DFT results

formula, symmetry, method, mass density [g/cm³], energy relative to competing phases [meV atom⁻¹], E_coh per atom [eV/atom]
TlLa(CO3)2, "C2/c, #15", r2SCAN+rVV10, 5.27, -4, 6.02